## α-cristobalite SiO2(101) surface with 4.9 single silanol groups/nm², reaction O-H* + TiBr4 → O-TiBr3* + HBr (first ligand exchange), 1.63 nm² supercell
transition-state theory on HSE06-D3(BJ)//r2SCAN+rVV10 with a ωB97M-V cluster correction results
remark: r2SCAN+rVV10 missed its lab check on barriers
log_10 k(300 °C) for barrier crossing by the adsorbed reactant (k in s⁻¹): 6.5
log_10 k(400 °C) for barrier crossing by the adsorbed reactant (k in s⁻¹): 7.3

## HfO2 film on the Si(001) substrate, model's 3 Hf atoms bonded to eight O in the amorphous HfO2 in a stack
PBEsol on HSE06 geometries results
remark: atoms' shifts narrowly missed their lab check; one small model of the interface; the frozen core made Hf's shifts 21% too large in test molecules
mean initial-state Hf 4f core-level shift (CLS), referenced to the average BE inside the a-HfO2: 0.09 eV
minimum initial-state Hf 4f core-level shift relative to the mean line inside the amorphous HfO2: 0.00 eV
highest initial-state Hf 4f binding energy shift with respect to the average inside the a-HfO2: 0.21 eV

## Cu(111) with 25% of its top-layer atoms replaced by Pb
r2SCAN+rVV10 results
remark: the added element's arrangement is assumed
electron work function: 4.14 eV

## near-interface Si dangling bond (back bonds: 2 N, 1 O) in Si2N2O on Si(001), 3.4 Å into the amorphous Si2N2O from interface 2, total charge 0, reaction: Si-F + H2O → Si-OH + HF
RPBE results
remark: one path at one site in one model; the end differs between HSE06 and r2SCAN; not checked against measurements
reaction energy ΔEr (EFS − EIS): 1.53 eV

## MnCl2(10-14) surface, top Mn atom (originally bonded to 5 Cl) carrying 2 CO, 1.58 nm² surface cell
r2SCAN+rVV10 results
remark: a state may be metastable
Mn Bader charge: 1.45 e
combined Bader charge of the ligands: -0.04 e
outward displacement Δz of the manganese atom: 0.35 Å
shortest bond length between the Mn atom and the surface: 2.47 Å
remaining surface coordination of the Mn atom, ligands excluded: 4

## orthorhombic Pca2_1 HfO2:Sc (6.25% of cation sites) with compensating vacancies on 1.56% and additional uncompensated vacancies on 3.12% of the O sites, zero pressure, single Hf30Sc2O61 SQS realization, uniform (no nucleation or domain walls) switching via Pbcm with through-plane O displacement past the cations
LDA results
remark: not checked against measurements
ferroelectric switching barrier: 154.0 meV per formula unit
energy difference between the reversed and initial states at fixed dopant positions: 15.9 meV per formula unit
c-axis spontaneous polarization, half the polarization change on switching: 66.5 μC/cm2

## ferroelectric orthorhombic (Pca2_1) ZrO2(001) sandwiched between NiAl(110) electrodes under short-circuit conditions, 8 cation monolayers, single-domain state, abrupt contacts to CsCl-type NiAl strained onto the film, P defined relative to centrosymmetric cubic fluorite
PBEsol with a finer k-mesh on r2SCAN+rVV10 geometries results
remark: the same calculation in HSE06 missed its lab check; the electrode is strained by up to 7.8%; an electrode reconstructed
electron Schottky barrier height with polarization pointing away from the interface: 1.22 eV
EC − EF at the interface that the polarisation points towards: 0.86 eV
EF − EV at the interface that the polarisation points away from: 2.64 eV
hole barrier height for polarization directed toward the interface: 3.01 eV

## gas-phase reaction RhHBr2 → RhBr + HBr
transition-state theory on PBE0-D3(BJ) results
remark: not checked against measurements; the saddle lies below the separated products; the functionals disagree widely; a ground state's spin is unsure; spin-orbit coupling is treated only roughly; the products need a change of spin
lg(k∞/s⁻¹) at T = 200 °C: 2.8
lg(k∞/s⁻¹) at T = 300 °C: 4.7
lg(k∞/s⁻¹) at T = 400 °C: 6.0

## bare TiN(100), C atom (bonded to 3 H and N; one of 4 alike) of intact adsorbed SiMe2(NMe2)2, coverage 0.86 per nm²
PBEsol ΔSCF on r2SCAN+rVV10 geometries results
remark: not checked against measurements; the hole is probably overscreened in this small cell
C 1s core-level shift relative to C bonded to 3 H and N in gas-phase SiMe2(NMe2)2 after adding the work function of the adsorbate-free surface: -1.20 eV

## W(CO)6 on bare C54-phase TiSi2(001), coverage 0.64 per nm², reacted: split into WC6O5 (on Si and Ti) and O (on Si and Ti), 1 C-O bond opened
optB88-vdW results
remark: not checked against measurements; the thin slab distorts; the surface is metastable, as it has a lower form; other products may be lower
E_ads for reactive adsorption from the gas phase (negative if exothermic): -4.12 eV

## overlayer of Al2O3 on (001)-oriented In0.5Ga0.5As terminated by cations, O atom (bonded to 3 Al at 1.78 to 1.91 Å; 2.8 Å from the defect's centre; 4.1 Å into the amorphous Al2O3 from the interface) at an O vacancy (charge +2; 5.8 Å into the amorphous Al2O3 from the interface) in a stack
HSE06 results
remark: one small model of the interface; the alloy is an ordered stand-in; atoms move off their sites
O IAO charge (ground state): -0.90 e

## clean (0001) surface of ruthenium, reaction SiMe3(NHSiMe3) → C6H18NSi2* + H* (by C-H scission; SiMe3(NHSiMe3) = hexamethyldisilazane), supercell area 1.01 nm², p_gas = 10 Pa
transition-state theory on rev-vdW-DF2//r2SCAN+rVV10 results
remark: this method missed its lab check on sticking probabilities; assumes that the H is carried off; with estimated vibrations
log10 of the site-normalized net reaction rate in s⁻¹ at 150 °C, with competing channels neglected: 2.8
log10 of the site-normalized net reaction rate in s⁻¹ at 250 °C, with competing channels neglected: 1.7
log10 of the site-normalized net reaction rate in s⁻¹ at 350 °C, with competing channels neglected: 1.0
log10 of the site-normalized net reaction rate in s⁻¹ at 450 °C, with competing channels neglected: 0.5

## alpha-GaN, vacancy-arsenic pair (V_Ga–As_N), total spin moment of 1 μB in the 0 charge state and 0 μB in the -1 charge state
HSE06 results
remark: the same atoms are lower as another defect; it has rearranged away from the named sites; one charge is never the lowest (negative U); such energies were too low in their lab check
vertical optical transition energy for electron ionization at q = -1: 1.94 eV
vertical PL energy, valence band hole captured by the defect at q = -1: 1.27 eV

## Ni2B (space group I4/mcm, no. 140), single-crystalline, (001) top surface, in-plane current with I ⟂ [100], specularity parameter p = 0 at all surfaces
r2SCAN + a Boltzmann size-effect model results
remark: not checked against measurements; its bulk resistivity comes from a calculation that missed its lab check
resistivity at 295 K for a film thickness of 5 nm: 15.9 micro-ohm cm
resistivity at 295 K for a film thickness of 10 nm: 13.2 micro-ohm cm
resistivity at 295 K for a film thickness of 20 nm: 11.4 micro-ohm cm

## gaseous Ru(PhEt)(dmbd), name: (2,3-dimethylbutadiene)(ethylbenzene)ruthenium
ωB97M-V//ωB97X-D3(BJ) results
remark: the ion is at best metastable
C 2p character of the added electron's orbital in the geometry-optimised anion: 76 %
Ru 4d character of the added electron's orbital in the geometry-optimised anion: 13 %
fraction of the relaxed anion's excess-electron orbital outside the occupied free-atom shells: 6 %
root-mean-square radius of the excess electron's orbital at the optimized anion geometry: 2.3 Å

## amorphous Ta2O5 surface with an OH density of 4.7 nm⁻², MoCl5 adsorbed on a full inhibitor layer of acetylacetone (enol) (bound by Hacac + OH* → C5H7O2* + H2O; 3.1 per nm²), 1.27 nm² supercell
r2SCAN+rVV10 results
remark: one patch of a glass that a learned potential made; the slab has a lower form
shortest distance from the molecule's Mo to the surface's O: 2.19 Å
h(Mo) of the precursor above the uppermost heavy atom of the unperturbed layer: -1.4 Å
Bader charge of the adsorbate: -0.19 e

## free-standing (-111) slab of monoclinic (P21/c) HfO2 with 6 cation layers, bare, doped with 1 Ti for Hf per 44 Å² cell, dopants in the outermost cation layer
PBEsol on r2SCAN+rVV10 geometries results
remark: the same calculation in r2SCAN+rVV10 missed its lab check
Ti segregation energy relative to the film centre (negative if favourable): -0.242 eV per Ti

## amorphous TiO2 surface with an OH density of 4.1 nm⁻², reaction O-H* + MoO2Cl2 → O-MoO2Cl* + HCl at a full inhibitor layer of acetylacetone (enol) (bound by Hacac + OH* → C5H7O2* + H2O; 2.0 per nm²), less one molecule per cell,, supercell area 1.46 nm², p_gas = 10 Pa
transition-state theory on r2SCAN+rVV10 results
remark: not checked against measurements; from a constrained structure, not a true saddle; one patch of a glass that a learned potential made; with estimated vibrations
log10 of the site-normalized net reaction rate in s⁻¹ at 250 °C, with competing channels neglected: 3.2
log10 of the site-normalized net reaction rate in s⁻¹ at 400 °C, with competing channels neglected: 2.3
log10 of the site-normalized net reaction rate in s⁻¹ at 550 °C, with competing channels neglected: 1.8

## 3R-type bilayer BN with stacking sequence Ab-Bc, 2 GPa out-of-plane compression, bottom-to-top site notation, anions capitalized
rev-vdW-DF2 with spin-orbit coupling results
remark: not checked against measurements
average electrostatic potential at the top-layer atoms relative to the bottom-layer atoms: 187.5 mV

## zinc-blende GaP (space group F-43m), H on P's site
DD-RSH-CAM results
remark: a charge may not be stable
acceptor ionization energy (0/-1): 1.59 eV
acceptor level (0/-1) below Ec: 0.72 eV
double acceptor level (-1/-2) above Ev: 1.80 eV
double acceptor level (-1/-2) below Ec: 0.51 eV

## fluorinated m-HfO2(001) with 7.6 bridging F/nm², surface O atom (bonded to H and 2 Hf; 0.1 Å below the adsorbate-free surface's top heavy atom) beside reacted HF (split into F (on Hf) and H (on O)), at a coverage of 0.95/nm²
r2SCAN on r2SCAN+rVV10 geometries results
remark: one of several forms of this termination; the surface is metastable, as it has a lower form; other products may be lower
ground-state Bader charge of O: -1.31 e
Bader atomic charge q(O) in the core-hole final state, hole charge counted: -0.82 e

## otherwise H-covered 4H-SiC(0001) with bilayer steps, reaction CH3* → CH2* + H* (decomposition of an adsorbed fragment; the group's H moves to a surface C atom that is two bonds from its site) at two neighbouring atoms of a step's edge (C-CH3 and bare C), 2.62 nm² cell
rev-vdW-DF2//r2SCAN+rVV10 results
remark: r2SCAN+rVV10 missed its lab check on barriers
activation energy: 1.20 eV
reverse activation energy: 1.43 eV

## interstitial Ru in amorphous SiBCN containing 8% H, charge state +1, EF at midgap, averaged over the lowest-energy site of each cell
HSE06 on r2SCAN geometries results
remark: not checked against measurements; the glass is a bond-switching model; the guest binds to a flaw of the glass in some cells; charge or spin leaves the guest in some cells; the glass settled further in some cells
solution energy relative to a free Ru atom: -4.42 eV

## gas-phase reaction [Ga(OEt)]2 → 2 Ga(OEt)
PBE0-D3(BJ) results
remark: not checked against measurements
dissociation enthalpy ΔH at 298 K: 121.3 kJ mol⁻¹
ΔS of reaction at T = 298 K and p = 1 bar: 186 J/(mol K)

## N_O defect in a-In-Ga-O (In/Ga = 3/1), O site originally coordinated by two Ga (1.81, 1.99 Å) and one In (2.10 Å), Fermi level at the CBM, referenced to ½N2 and ½O2
r2SCAN results
remark: a learned potential made the glass; not checked against measurements, and a related check on crystals missed; a single hole may be bound too weakly; one site in one model
E_form, charge state 0: 4.58 eV

## amorphous form of Ga2O3, O atom (neighbours Ga at 1.96 Å (which has 5 O), Ga at 1.97 Å (5 O), Ga at 2.01 Å (6 O); 2.62 Å from the defect) at interstitial H (charge -1; as H on metal; nearest metals Ga at 1.5 Å, Ga at 3.0 Å, Ga at 3.1 Å, Ga at 3.1 Å and Ga at 3.2 Å)
HSE06 on r2SCAN geometries results
remark: such values missed their lab check; a learned potential made the glass; usually not the lowest form at this charge
NQCC C_Q for ¹⁷O: 4.90 MHz
EFG tensor asymmetry: 0.32

## HCl on Si(111) whose top Si atoms each carry one H, intact molecule, surface coverage 0.87 nm^-2
r2SCAN+rVV10 results
remark: not checked against measurements
electronic adsorption energy ΔE_ads, exothermic negative: -0.12 eV

## the gas-phase ligand exchange Pt(MeCp)(CH3)3 + SiH2Cl2 → PtH(MeCp)(CH3)2 + SiHCl2CH3
transition-state theory with Eckart tunneling on ωB97M-V//ωB97X-D3(BJ) results
remark: not checked against measurements; part of the path wasn't followed, so the barrier may be higher
log10(k∞/cm³ molecule⁻¹ s⁻¹) at 100 °C: -37.6
log10(k∞/cm³ molecule⁻¹ s⁻¹) at 200 °C: -33.1
log10(k∞/cm³ molecule⁻¹ s⁻¹) at 300 °C: -30.1
log10(k∞/cm³ molecule⁻¹ s⁻¹) at 400 °C: -28.0

## gaseous CI2, name: diiodomethylene
CCSD(T)//ωB97X-D3(BJ) results
vertical IP: 8.67 eV
first adiabatic ionization energy: 8.15 eV

## tetragonal (P42/nmc) ZrO2 with La on 6.25% of the cation sites and Ta on 6.25% of the cation sites, clamped to the polar phase's (001) plane at 0% biaxial strain, in its own lowest orientation, one quasi-random Zr28La2Ta2O64 cell
r2SCAN+rVV10 results
remark: not checked against measurements
mean high-frequency relative permittivity: 5.06

## V single atom on freestanding 1H-MoS2 (monolayer) with a 21.8° tilt grain boundary of 5-7 dislocation cores and Mo-Mo bonds
HSE06+rVV10 on r2SCAN+rVV10 geometries results
remark: the same calculation in r2SCAN+rVV10 missed its lab check
adsorption energy at the most stable site, relative to the isolated atom (positive = bound): 4.98 eV
energy at the top of the pass-through barrier, relative to the atom far from the sheet: -4.13 eV
energy at the global minimum site vs. adatom on the pristine sheet: -2.97 eV
energy at the through-sheet saddle point with respect to an adatom on the defect-free sheet: -2.13 eV

## gas-phase reaction SnHMe3 → SnMe3 + H
ωB97M-V//PBE0-D3(BJ) results
BDE at 298 K: 320.4 kJ mol⁻¹
G(products) − G(reactants) at 298 K and 1 bar: 285 kJ mol⁻¹
G(products) − G(reactants) at 500 K and 1 bar: 261 kJ mol⁻¹
G(products) − G(reactants) at 700 K and 1 bar: 236 kJ mol⁻¹